Calculated properties

Formula & Space group & Method & Result \\
\hline
Ba$_3$PuTi$_2$O$_9$ & P-3m1 & DFT-r2SCAN & electron mass (in the ab plane) 15 m_e; electron mass (along c) 9.8 m_e \\
Ni$_2$SbTe & P-3m1 & r2SCAN+rVV10 & volume 19.0 Å³/atom \\